According to LAK on r²SCAN geometries, an O atom (bonded to 1 Ga and 2 Zn; 2.76 Å from the defect) at interstitial H (charge +1; as a hydroxyl; nearest metals Ga at 2.3 Å, Ga at 2.3 Å, Zn at 2.5 Å, In at 2.9 Å and In at 3.0 Å) in InGaZnO4 (amorphous, low density, 5.53 g/cm³) (remark: such values missed their lab check; a learned potential made the glass; includes a lasting rearrangement of the glass) has a quadrupole coupling C_Q of ¹⁷O of 4.52 MHz. According to LAK on r²SCAN geometries, an O atom (bonded to 1 In and 2 Ga at 1.85 to 2.10 Å) in amorphous mixed oxide of indium, gallium and zinc in the atomic proportions 3:1:1 (sample 4, generated by quenching, no defect introduced) (remark: such values missed their lab check; a learned potential made the glass) has a quadrupole coupling C_Q of ¹⁷O of 5.78 MHz. At the r²SCAN + a Boltzmann size-effect model level, LuNi2Si2 (space group I4/mmm) (no grain boundaries, completely diffuse surface scattering, orientation average) (remark: not checked against measurements; its bulk resistivity comes from a calculation that missed its lab check) shows a square-wire resistivity at 295 K (5 nm wide) of 38.4 μΩ cm, a square-wire resistivity at 295 K (10 nm wide) of 27.8 μΩ cm, a square-wire resistivity at 295 K (20 nm wide) of 22.5 μΩ cm and a square-wire resistivity at 295 K (50 nm wide) of 19.4 μΩ cm. At the r2SCAN level, chromium incorporated on the indium sublattice in cubic In2O3 (at the In site with 6 O neighbors (average distance 2.19 Å), spin moment 1 μB in the +2 charge state and 2 μB in the +1 charge state) shows a mass-weighted displacement ΔQ between the charge states (+2/+1) of 2.30 amu^½ Å and a largest displacement of an atom between the charge states (+2/+1) of 0.21 Å.